Calculated properties

ilmenite-type ZnTiO3, hydrogen interstitial defect
functional: DD-RSH-CAM
luminescence band width at 300 K for capture of a hole by the defect with charge 0: 0.74 eV

Ba3Ti2O7 (Fmm2, no. 42), titanium vacancy
functional: r²SCAN with HSE06 band edges
remark: further charges may be stable
PL FWHM (300 K, electron capture, initial charge -3): 0.49 eV

Li2In2SiSe6 (Cc, no. 9), hydrogen interstitial defect
functional: r²SCAN+rVV10 with HSE06 band edges
luminescence band width at 300 K for capture of a hole by the defect with charge -1: 0.41 eV

sinoite (Si2ON2), chromium interstitial defect
functional: HSE
remark: further charges may be stable
PL FWHM (300 K, electron capture, initial charge +2): 0.79 eV

C-type Y2O3, yttrium-site magnesium, on the 24d position, fractional coordinates 0.28, 0, 0.25
functional: DD-RSH-CAM
remark: further charges may be stable
PL FWHM (300 K, electron capture, initial charge 0): 0.74 eV

orthorhombic LaScO3 (Pnma, no. 62), lanthanum-site magnesium
functional: r²SCAN with HSE06 band edges
PL FWHM (300 K, electron capture, initial charge 0): 0.62 eV

CsPrS2 (R-3m, no. 166), sulfur vacancy
functional: r²SCAN+rVV10 with HSE06 band edges
remark: further charges may be stable
luminescence band width at 300 K for capture of a hole by the defect with charge +1: 0.45 eV

BaGeSiS4 (P2_1/m, no. 11), silicon-site phosphorus
functional: r²SCAN+rVV10 with HSE06 band edges
PL FWHM (300 K, electron capture, initial charge 0): 0.54 eV

ordered Mg0.75Cd0.25Te (P-43m, no. 215), cadmium vacancy
functional: r²SCAN+rVV10 with HSE06 band edges
PL FWHM (300 K, electron capture, initial charge -1): 0.30 eV

2H-WSe2, selenium-site tin
functional: r²SCAN+rVV10 with HSE06 band edges
PL FWHM (300 K, electron capture, initial charge 0): 0.20 eV

ZnBr2 (I4_1/acd, no. 142), zinc-site lithium
functional: r²SCAN+rVV10 with HSE06 band edges
remark: further charges may be stable
PL FWHM (300 K, electron capture, initial charge 0): 0.59 eV

HfO2 (Pca2_1, no. 29), hafnium-site rhodium
functional: DD-RSH-CAM
remark: further charges may be stable
luminescence band width at 300 K for capture of a hole by the defect with charge -2: 0.77 eV